Calculations on GdCuAl [P-62m] with r2SCAN yield an interband ε2 (0.5 eV) of 41, an interband ε2 (0.75 eV) of 35, an interband ε2 (1 eV) of 39, an interband ε2 (1.25 eV) of 29, an interband ε2 (1.5 eV) of 28 and an interband ε2 (2 eV) of 21. With r2SCAN, we obtain for La2Pt3Al4Si2 [Cmmm] an interband ε2 (3 eV) of 9.9 and an interband ε2 (5 eV) of 8.1. With r2SCAN, we obtain for LaRuZn [P-62m] an interband ε2 (0.5 eV) of 54, an interband ε2 (0.75 eV) of 51, an interband ε2 (1 eV) of 63, an interband ε2 (1.25 eV) of 48, an interband ε2 (1.5 eV) of 42 and an interband ε2 (2 eV) of 31. Calculations on Ta4W3Pt [Pmmm] with r2SCAN yield an interband ε2 (0.5 eV) of 75, an interband ε2 (0.75 eV) of 53, an interband ε2 (1 eV) of 48, an interband ε2 (1.25 eV) of 47, an interband ε2 (1.5 eV) of 44 and an interband ε2 (2 eV) of 30. Calculations on MoCoRu2 [P4/mmm] with r2SCAN yield an interband ε2 (0.5 eV) of 105, an interband ε2 (0.75 eV) of 87, an interband ε2 (1 eV) of 86, an interband ε2 (1.25 eV) of 73, an interband ε2 (1.5 eV) of 64 and an interband ε2 (2 eV) of 50. With r2SCAN, we obtain for ZrRu2RhB [P4/mmm] an interband ε2 (3 eV) of 39 and an interband ε2 (5 eV) of 11. With r2SCAN, we obtain for Ni2AgSi4 [R-3m] an interband ε2 (3 eV) of 15 and an interband ε2 (5 eV) of 8.9. Calculations on SrPd2Sn2 [I4/mmm] with r2SCAN yield an interband ε2 (0.5 eV) of 38, an interband ε2 (0.75 eV) of 18, an interband ε2 (1 eV) of 16, an interband ε2 (1.25 eV) of 14, an interband ε2 (1.5 eV) of 12 and an interband ε2 (2 eV) of 6.8. With r2SCAN, we obtain for Sc4AuSbO [Cmcm] an interband ε2 (3 eV) of 9.3 and an interband ε2 (5 eV) of 6.2. With r2SCAN, we obtain for Zr5Ga2Se2 [Cmce] an interband ε2 (3 eV) of 12 and an interband ε2 (5 eV) of 9.3. Calculations on SrNi2Zn2 [Fddd] with r2SCAN yield an interband ε2 (3 eV) of 9.1 and an interband ε2 (5 eV) of 3.7. With r2SCAN, we obtain for Lu7Te [Cmcm] an interband ε2 (3 eV) of 12 and an interband ε2 (5 eV) of 5.4. With r2SCAN, we obtain for Ir5Zn [P4/mmm] an interband ε2 (0.5 eV) of 153, an interband ε2 (0.75 eV) of 106, an interband ε2 (1 eV) of 63, an interband ε2 (1.25 eV) of 43, an interband ε2 (1.5 eV) of 36 and an interband ε2 (2 eV) of 33. With r2SCAN+rVV10, we obtain for La4SiSbSe2 [P2/m] an interband ε2 (0.5 eV) of 1.3, an interband ε2 (0.75 eV) of 0.92, an interband ε2 (1 eV) of 3.4, an interband ε2 (1.25 eV) of 7.0, an interband ε2 (1.5 eV) of 8.3 and an interband ε2 (2 eV) of 6.3. Calculations on BaPt [Cmcm] with r2SCAN yield an interband ε2 (3 eV) of 13 and an interband ε2 (5 eV) of 5.6. Calculations on CuIn2Se4 [C2/m] with r2SCAN+rVV10 yield an interband ε2 (3 eV) of 8.9 and an interband ε2 (5 eV) of 8.4.